Cs2RbBaBiZrTe3 (P21/c) by r²SCAN -> density ρ 4.22 g cm⁻³, cohesion energy 3.29 eV atom⁻¹
GeMoO4 (Cmmm) by r2SCAN+U -> density ρ 6.20 g cm⁻³, signed distance to the hull of all other phases (positive above) 30 meV atom⁻¹
TlGe$_2$Te$_3$ (P-31m, #162) by r2SCAN+rVV10 -> density ρ 6.09 g cm⁻³, signed distance to the hull of all other phases (positive above) 43 meV atom⁻¹, cohesion energy 3.09 eV atom⁻¹, density of states at the Fermi level 0.05 per eV per atom
AlTiN$_2$ (R-3m, #166) by r2SCAN+rVV10 -> density ρ 4.81 g cm⁻³, signed distance to the hull of all other phases (positive above) 207 meV atom⁻¹, cohesion energy 6.21 eV atom⁻¹, density of states at the Fermi level 0.32 per eV per atom
KSrIrWO$_6$ (F-43m, #216) by r2SCAN+U -> density ρ 8.11 g cm⁻³, signed distance to the hull of all other phases (positive above) 72 meV atom⁻¹
GaAlGeSiAs$_2$ (P3m1, #156) by r²SCAN -> density ρ 4.30 g cm⁻³, signed distance to the hull of all other phases (positive above) 48 meV atom⁻¹, cohesion energy 3.77 eV atom⁻¹
PbMg₂N (R3̄m) by r²SCAN -> density ρ 6.39 g cm⁻³, signed distance to the hull of all other phases (positive above) 50 meV atom⁻¹, cohesion energy 3.32 eV atom⁻¹, density of states at the Fermi level 0.27 per eV per atom
Y6Al2BC (Fm-3m) by r²SCAN -> density ρ 4.17 g cm⁻³, signed distance to the hull of all other phases (positive above) 97 meV atom⁻¹, cohesion energy 4.94 eV atom⁻¹, density of states at the Fermi level 0.73 per eV per atom
LiBeP (P63mc) by r2SCAN+rVV10 -> density ρ 2.18 g cm⁻³, cohesion energy 3.64 eV atom⁻¹; vs lab value: LiBeP (anti-PbFCl type, P4/nmm): density 1.98 g/cm³
Hf$_3$TiNi$_4$Ge$_4$ (I-42m, #121) by r²SCAN -> density ρ 9.57 g cm⁻³, signed distance to the hull of all other phases (positive above) 7 meV atom⁻¹, cohesion energy 5.61 eV atom⁻¹
Si$_2$Te (Cmcm, #63) by r2SCAN+rVV10 -> density ρ 3.93 g cm⁻³, signed distance to the hull of all other phases (positive above) 53 meV atom⁻¹, cohesion energy 4.05 eV atom⁻¹, density of states at the Fermi level 0.08 per eV per atom
BeCo$_2$O$_4$ (Pnma, #62) by r2SCAN+U+rVV10 -> density ρ 5.62 g cm⁻³, signed distance to the hull of all other phases (positive above) 3 meV atom⁻¹
HfV3O6 (P1) by r2SCAN+U -> density ρ 6.52 g cm⁻³, signed distance to the hull of all other phases (positive above) 33 meV atom⁻¹
MgHfZrN$_3$ (C2/m, #12) by r²SCAN -> density ρ 8.13 g cm⁻³, signed distance to the hull of all other phases (positive above) 38 meV atom⁻¹, cohesion energy 6.42 eV atom⁻¹, density of states at the Fermi level 0.21 per eV per atom
K2AgAu2 (Immm) by r2SCAN+rVV10 -> density ρ 7.22 g cm⁻³, signed distance to the hull of all other phases (positive above) 5 meV atom⁻¹, cohesion energy 2.74 eV atom⁻¹, density of states at the Fermi level 0.23 per eV per atom
Ti$_2$Nb$_3$Al (P-3m1, #164) by r²SCAN -> density ρ 6.51 g cm⁻³, signed distance to the hull of all other phases (positive above) 52 meV atom⁻¹, cohesion energy 5.52 eV atom⁻¹, density of states at the Fermi level 0.87 per eV per atom
Ca$_6$NiIn (P2$_1$/m, #11) by r²SCAN -> density ρ 2.55 g cm⁻³, cohesion energy 2.60 eV atom⁻¹, density of states at the Fermi level 0.736 per eV per atom
W$_2$IrB$_2$ (Immm, #71) by r²SCAN -> density ρ 17.09 g cm⁻³, signed distance to the hull of all other phases (positive above) 56 meV atom⁻¹, cohesion energy 7.41 eV atom⁻¹, density of states at the Fermi level 0.36 per eV per atom
LaThRu$_2$As$_2$O$_2$ (P4mm, #99) by r²SCAN -> density ρ 8.98 g cm⁻³, signed distance to the hull of all other phases (positive above) -22 meV atom⁻¹, cohesion energy 6.36 eV atom⁻¹, density of states at the Fermi level 0.21 per eV per atom
NbW$_3$C$_3$N (Pmm2, #25) by r²SCAN -> density ρ 13.69 g cm⁻³, signed distance to the hull of all other phases (positive above) 34 meV atom⁻¹, cohesion energy 7.68 eV atom⁻¹, density of states at the Fermi level 0.13 per eV per atom
NaAgCu$_2$O$_4$ (C2/m, #12) by r2SCAN+U -> density ρ 5.73 g cm⁻³, signed distance to the hull of all other phases (positive above) 43 meV atom⁻¹
Ca3As2O6 (P21/c) by r²SCAN -> density ρ 3.59 g cm⁻³, signed distance to the hull of all other phases (positive above) -9 meV atom⁻¹, cohesion energy 5.10 eV atom⁻¹
Mg$_3$InAsSe$_3$ (R3m, #160) by r²SCAN -> density ρ 3.84 g cm⁻³, signed distance to the hull of all other phases (positive above) 37 meV atom⁻¹, cohesion energy 3.41 eV atom⁻¹
Pb$_4$Cu$_2$O$_5$ (C2/c, #15) by r2SCAN+U -> density ρ 8.45 g cm⁻³
YBiNi$_2$O$_7$ (Imma, #74) by r2SCAN+U -> density ρ 7.15 g cm⁻³, signed distance to the hull of all other phases (positive above) 145 meV atom⁻¹, density of states at the Fermi level 0.27 per eV per atom
SrY2Te3 (Immm) by r2SCAN+rVV10 -> density ρ 5.77 g cm⁻³, signed distance to the hull of all other phases (positive above) 58 meV atom⁻¹, cohesion energy 4.68 eV atom⁻¹, density of states at the Fermi level 0.44 per eV per atom
ScTi$_4$C$_4$O (I4/m, #87) by r²SCAN -> density ρ 4.78 g cm⁻³, signed distance to the hull of all other phases (positive above) 43 meV atom⁻¹, cohesion energy 7.02 eV atom⁻¹, density of states at the Fermi level 0.19 per eV per atom
CaPt$_3$S$_4$ (Pm-3n, #223) by r2SCAN+rVV10 -> density ρ 8.68 g cm⁻³, signed distance to the hull of all other phases (positive above) 59 meV atom⁻¹, cohesion energy 5.06 eV atom⁻¹, density of states at the Fermi level 0.03 per eV per atom
beryllium telluride (BeTe) (P6$_3$/mmc, #194) by HSE06+D3 -> density ρ 6.31 g cm⁻³, signed distance to the hull of all other phases (positive above) 484 meV atom⁻¹; vs lab value: BeTe (zincblende, F-43m): density 5.09 g/cm³ (calculated density)
Mn5GeO12 (Cmmm) by HSE06 -> density ρ 5.45 g cm⁻³, signed distance to the hull of all other phases (positive above) 2 meV atom⁻¹
Be3CoS4 (P3m1) by r²SCAN -> density ρ 2.92 g cm⁻³, signed distance to the hull of all other phases (positive above) 25 meV atom⁻¹, cohesion energy 4.51 eV atom⁻¹
SmNiB$_4$ (Pbam, #55) by r²SCAN -> density ρ 6.97 g cm⁻³, signed distance to the hull of all other phases (positive above) 114 meV atom⁻¹, density of states at the Fermi level 0.28 per eV per atom